DFT results

Compound & Symmetry & Case & Method & Remark & Principal ¹¹B hyperfine coupling constant of smallest magnitude [MHz] & Intermediate-magnitude principal value of the ¹¹B hyperfine tensor [MHz] & ¹¹B hyperfine tensor eigenvalue of largest magnitude [MHz] & Core-polarization correction to the ¹¹B Fermi-contact hyperfine coupling [MHz] \\
\hline
BN & F-43m & O on N's site next to a vacancy of B, charge -1, spin 1/2, about Cs symmetry, nucleus: B with 4 N at 1.47 to 1.59 Å, 3.06 Å from the atom with the most spin, mean of 2 alike & hybrid DFT (HSE06) & in a test radical the isotropic part was over 25% off the all-electron value & -2.12 & -3.99 & -4.67 & 0.39 \\